DFT results

Compound	Space group	Case	Method	Result	experimental value
Al13Os4	C2/m	uniaxial [100] strain of -1.5%	GGA-PBE	calculated bandgap energy 0.0 eV	unstrained Al13Os4 (C2/m): band gap = 0 eV (a metal, no gap)
AuAg3In	R3m	+1.5% biaxial strain parallel to (0001)	GGA-PBEsol	unit-cell parameter a 3.015 Å; lattice constant c 34.62 Å; crystal density 11.62 g/cc; avg. NN distance rNN 2.864 Å; shortest In nearest-neighbour distance 2.962 Å; longest In–X distance (X = first-shell neighbor) 3.015 Å	-